Computed values

RbCdP [P-6m2] / DFT (r2SCAN) / electronic permittivity by r2SCAN: 8.03
LiBe(CO3)F [R3] / DFT (r2SCAN) / electronic permittivity by r2SCAN: 2.02
K2Cd(N3)4 [C222] / DFT (r2SCAN) / electronic permittivity by r2SCAN: 2.44
TlCu2NbS4 [Ama2] / DFT (r2SCAN) / electronic permittivity by r2SCAN: 6.79
Cs2KYBr6 [Fm-3m] / DFT (r2SCAN) / electronic permittivity by r2SCAN: 2.71
RbKO [P4/nmm] / DFT (r2SCAN) / electronic permittivity by r2SCAN: 3.15
CsRb2BiF6 [P21] / DFT (r2SCAN) / electronic permittivity by r2SCAN: 2.23
Tl2TeCl6 [Fm-3m] / DFT (r2SCAN) / electronic permittivity by r2SCAN: 4.25
Cs2PtAs2 [Cmcm] / DFT (r2SCAN) / electronic permittivity by r2SCAN: 7.14
BaS3 [P-421m] / DFT (r2SCAN) / electronic permittivity by r2SCAN: 5.47
orthorhombic cadmium diphosphide / DFT (r2SCAN) / electronic permittivity by r2SCAN: 8.77 [experimental value: CdP2 (tetragonal): electronic permittivity = 7.7 (single crystal, along c, 300 K, infrared reflectivity oscillator fit)]
LaAgOTe [P4/nmm] / DFT (r2SCAN) / electronic permittivity by r2SCAN: 7.52